First-principles data

Crystal	Symmetry	Method	Result	measured
TlLa	P4/mmm, No. 123	DFT (r2SCAN)	ρ 9.18 g cm⁻³; E_hull (compound itself excluded from the hull) -27 meV per atom; cohesive energy per atom 3.55 eV atom⁻¹; total density of states (TDOS) at E_F 0.62 per eV per atom	-
phosphorus trioxide	Cmcm, No. 63	r2SCAN+D4	ρ 2.22 g cm⁻³; E_hull (compound itself excluded from the hull) 203 meV per atom	P4O6 (P21/m): density = 2.135 g/cm³ (294 K, dilatometry)
CoCl2	P42/nmc	r2SCAN+U	ρ 2.86 g cm⁻³; E_hull (compound itself excluded from the hull) 49 meV per atom	CoCl2 (CdCl2 type, R-3m): density = 3.356 g/cm³
MnVO3	Cmcm	r2SCAN+U	ρ 3.45 g cm⁻³	-